formula  symmetry  theory  result
NaTl₃Th₂Se₆  C2/m, #12  r2SCAN+rVV10  Tl 6s electron count per atom (filled states) 1.9; mean energy of the filled thallium 6s states measured from the valence band edge -4.47 eV; Tl 6p electron count per atom (filled states) 0.9; Th 6d electron count per atom (filled states) 2.3; Th 5f electron count per atom (filled states) 0.6; mean energy of the filled thorium 5f states measured from the valence band edge -1.56 eV
NaPuSn₂Te₄  P2/m, #10  r2SCAN+rVV10 shifted to the HSE06 gap  calculated E_onset − Eg 0.20 eV; direct absorption edge (α = 10 μm⁻¹) 2.48 eV; direct absorption coefficient at 589 nm 5.3 per μm; maximum theoretical PV efficiency for a 0.5-micrometer-thick absorber (direct absorption only) 26.2 %